First-principles data

With r2SCAN, we obtain for slip by 1/6[11-2] on (111) in AlN [F-43m] (in the glide set) (remark: not checked against measurements) a unstable stacking fault energy (relaxed only along the normal) of 2289 mJ/m², a fraction of the slip at the energy's maximum (relaxed only along the normal) of 0.5, a greatest restoring stress (relaxed only along the normal) of 40.86 GPa and a fault energy after the whole slip (relaxed only along the normal) of -167 mJ/m².